Simulation summary

## cubic boron monoarsenide (No. 216), P_i center, charge +1, no free-carrier scattering, 1e20 defects/cm³
HSE06 (partly with r2SCAN force constants) + T-matrix and Boltzmann transport results
remark: the same calculation in r2SCAN missed its lab check on dopants that give free carriers; from a small supercell, whose images affect the defect strongly
mean phonon-defect scattering rate from the force-constant change alone (1.5 THz): 27 ns⁻¹
mean phonon-defect scattering rate from the force-constant change alone (2 THz): 270 ns⁻¹
mean phonon-defect scattering rate from the force-constant change alone (3 THz): 70 ns⁻¹
mean phonon-defect scattering rate from the force-constant change alone (4 THz): 76 ns⁻¹
mean phonon-defect scattering rate from the force-constant change alone (6 THz): 81 ns⁻¹
mean phonon-defect scattering rate from the force-constant change alone (8 THz): 76 ns⁻¹

## α-quartz silicon dioxide (No. 154), F_O-S_O, net spin 1 μB at charge 0 and 0 μB at charge -1, in a metastable form at charge 0
DD-r2SCAN results
remark: it has rearranged away from the named sites; one charge is never the lowest (negative U); one vibration describes it poorly; such values missed their lab check
Huang Rhys factor (charge 0, from the geometry of charge -1): 88
effective phonon energy (charge 0, along the 0/-1 configuration coordinate): 20 meV
Huang Rhys factor (charge -1, from the geometry of charge 0): 110
effective phonon energy (charge -1, along the 0/-1 configuration coordinate): 31 meV
emission width at 0 K (electron capture at charge 0): 0.52 eV
emission width at 0 K (hole capture at charge -1): 0.50 eV

## prereactive complex in the gas-phase abstraction reaction of TaI5 with GeH3 forming TaI4 and GeH3I, doublet
PW6B95-D3(BJ)//ωB97X-D3(BJ) results
remark: not checked against measurements; strong spin-orbit coupling is left out
enthalpy at 298 K relative to the separated reactants: -36.9 kJ/mol

## aqueous-phase scission of the silicon–germanium bond in Si(OH)F2-GeH3 (a molecular model for SiGe) by the HF2⁻ ion, 3 further explicit waters, etchant at 1 mol/L, associative path
ωB97M-V/SMD//B3LYP-D4 results
remark: this method missed its lab check
Gibbs energy of the fourth intermediate relative to the separated reactants (with the bond broken and a new group on the center, 25 °C): 0.2 kJ/mol
Gibbs energy of the product complex relative to the separated reactants (25 °C): -122.3 kJ/mol

## hexagonal ZrB2 (zirconium boride) (No. 191), Ti diffusing by the vacancy mechanism, on Zr's site, paired with a vacancy of Zr
r²SCAN results
remark: this method missed its lab check; may not be converged with the cell's size
activation energy of diffusion at a fixed vacancy concentration: 5.75 eV

## molecular O2 interstitial defect in amorphous GaZnO (Ga/Zn = 2/1), at a site beside a void where it rests at charge 0 as a triplet O2 molecule, with O bonded to no metal, and O bonded to no metal
HSE results
remark: a learned potential made the glass; not checked against measurements, and a related check on crystals missed; one site in one model
transition level below conduction band (0/-2): 1.05 eV
transition level below conduction band (0/-1): 0.88 eV
transition level below conduction band (-1/-2): 1.23 eV

## cubic SrTiO3 (Pm-3m) with Ge at 6.25% of the Ti positions and a dopant density of 1.0 × 10²¹ /cm³, periodic array of neutral dopants, at the undoped r2SCAN lattice, no spin-orbit coupling
r²SCAN results
remark: not checked against measurements
number of free carriers per dopant in the host's bands: 0.00

## Co-site Mg at the Si-terminated CoSi2(111)–BLG coincidence interface, one solute atom per 1.10 nm², matched at 3:7 surface cells, rotated by 10.9°, graphene strained by 0.1% and 0.1%
r2SCAN+rVV10 results
remark: not checked against measurements; an idealized interface, with no sites tried inside the graphene; the solute relaxes over 1 Å off that site
segregation energy from its most stable form, off the lattice sites beside an empty Co site, in bulk CoSi2 (negative if bound) (most stable site): -3.05 eV

## tetragonal (P42/nmc) ZrO2 with Al on 12.5% of the cation sites and compensating vacancies on 3.12% of the O sites, with the dopants clustered on neighbouring sites, stress-free, Zr28Al4O62 cell
HSE results
remark: not checked against measurements; the tetragonal cell is distorted, and is tetragonal only on average
shortest edge of the pseudocubic cell: 5.057 Å
middle edge of the pseudocubic cell: 5.057 Å
longest edge of the pseudocubic cell: 5.194 Å

## wurtzite ZnO(0001) film sandwiched between N-terminated TiN(111) electrodes under short-circuit conditions, 8 cation planes thick, rock-salt TiN strained to fit the film, single domain, planes counted from the interface that the polarization points away from
r2SCAN+rVV10 results
remark: not checked against measurements; an electrode reconstructed; an interface reacted
density of states at the Fermi level in cation plane 1: 0.0020 per eV per cation
density of states at the Fermi level in cation plane 2: 0.00011 per eV per cation
density of states at the Fermi level in cation plane 3: 2.6e-05 per eV per cation
density of states at the Fermi level in cation plane 4: 1.7e-05 per eV per cation
density of states at the Fermi level in cation plane 5: 4.6e-05 per eV per cation
density of states at the Fermi level in cation plane 6: 0.00020 per eV per cation

## cubic Ni3Si (trinickel silicide) (No. 221), Cd diffusing by the vacancy mechanism, on Ni's site, paired with a vacancy of Ni
RPBE on r2SCAN geometries results
remark: the same calculation in r2SCAN missed its lab check; an upper bound
activation energy of diffusion at a fixed vacancy concentration: 0.66 eV

## tetragonal NbP (niobium monophosphide) (No. 109), freestanding 1.75-nm-thick (112)-oriented thin film, 16 atomic layers, unlike faces with the top one Nb-terminated
r²SCAN results
remark: magnetic here, unlike the bulk, perhaps spuriously; functionals differ widely on its moments
density of states at the Fermi level: 0.376 states/(eV atom)